Computed values

Compound	Space group	System	Method	Result
chromium orthoniobate (CrNbO₄)	Cmmm, No. 65	in the TiNbO₄ lattice	PBE	lowest optical phonon at the zone centre (negative if imaginary) -49.27 cm⁻¹
In₂PSb	P4̄m2, No. 115	-	r2SCAN	lowest optical phonon at the zone centre (negative if imaginary) 50.82 cm⁻¹
intermetallic WNbMo₂	Imm2, No. 44	-	PET-OMat-S (machine-learned potential)	lowest optical phonon at the zone centre (negative if imaginary) 148.5 cm⁻¹
Sc₂InN₃ (scandium indium nitride)	P3̄m1, No. 164	biaxially strained by +2% in the (101̄0) plane	r2SCAN	lowest optical phonon at the zone centre (negative if imaginary) 69.72 cm⁻¹; mean electronic relative permittivity 8.597; long-wavelength refractive index (mean over directions) 2.932
gallium(III) nitride (GaN)	-	-	PET-OMAD-S (machine-learned potential)	lowest optical phonon at the zone centre (negative if imaginary) 133.4 cm⁻¹
Cu3Au-type AuAg₃	-	-	PBEsol	lowest optical phonon at the zone centre (negative if imaginary) 104.0 cm⁻¹
intermetallic MnFe₂Pd₃	Pmmm, No. 47	-	MACE-MPA-0 (machine-learned potential)	lowest optical phonon at the zone centre (negative if imaginary) 83.19 cm⁻¹
MoZrN₂ (molybdenum zirconium nitride)	P6̄m2, No. 187	-	PET-OMAD-S (machine-learned potential)	lowest optical phonon at the zone centre (negative if imaginary) 151.0 cm⁻¹
AlB2-type zirconium boride	-	-	r2SCAN	lowest optical phonon at the zone centre (negative if imaginary) 453.9 cm⁻¹
ε-InSe	P-6m2	-1.6% biaxial strain in the (0001) plane	LDA	lowest optical phonon at the zone centre (negative if imaginary) 16.92 cm⁻¹
fluorite-type magnesium difluoride	-	ε_[110] = -2%, uniaxial	PET-OMAD-S (machine-learned potential)	lowest optical phonon at the zone centre (negative if imaginary) 223.0 cm⁻¹
lead(II) selenide (PbSe)	-	sheet, isotropic in-plane strain of +1%	MACE-MPA-0 (machine-learned potential)	lowest optical phonon at the zone centre (negative if imaginary) 26.93 cm⁻¹
hexagonal cadmium(II) sulfide	-	biaxially strained by -2.4% in the (0001) plane	PBE	lowest optical phonon at the zone centre (negative if imaginary) 40.28 cm⁻¹
CdZn₃S₂Se₂	R3m, No. 160	biaxially strained by +1.2% in the (112̄0) plane	PBEsol	lowest optical phonon at the zone centre (negative if imaginary) 38.56 cm⁻¹
KLaTi2O6	P4/mmm	-	PBEsol+U	lowest optical phonon at the zone centre (negative if imaginary) 81.61 cm⁻¹
Pb₂HfZrO₆ (lead hafnium zirconium oxide)	P4/mmm, No. 123	pressurized to 12 GPa	LDA	lowest optical phonon at the zone centre (negative if imaginary) -150.2 cm⁻¹
Cu₂InScO₄ (copper indium scandium oxide)	C2/m, No. 12	-	MACE-MPA-0 (machine-learned potential)	lowest optical phonon at the zone centre (negative if imaginary) 80.60 cm⁻¹
monoclinic NiP2	C2/c	+1.6% biaxial strain in the (100) plane, other dimensions held	PBEsol	lowest optical phonon at the zone centre (negative if imaginary) 104.3 cm⁻¹
zinc-blende CdSe	F-43m	-1% biaxial strain in the (001) plane	MACE-MPA-0 (machine-learned potential)	lowest optical phonon at the zone centre (negative if imaginary) 146.7 cm⁻¹
HfSnS4	-	sheet	PBEsol	lowest optical phonon at the zone centre (negative if imaginary) 37.43 cm⁻¹
GeSb₂Se₂Te₂	I4̄m2, No. 119	-	PET-OMAD-S (machine-learned potential)	lowest optical phonon at the zone centre (negative if imaginary) -115.0 cm⁻¹
TaSiGeC	R3m	-	PET-OMAD-S (machine-learned potential)	lowest optical phonon at the zone centre (negative if imaginary) 12.87 cm⁻¹
tetragonal tin monophosphide	-	biaxially strained by -1% in the (001) plane	PBE	lowest optical phonon at the zone centre (negative if imaginary) 205.3 cm⁻¹
Al₂PAs	R3m, No. 160	-	PET-OMat-S (machine-learned potential)	lowest optical phonon at the zone centre (negative if imaginary) 86.36 cm⁻¹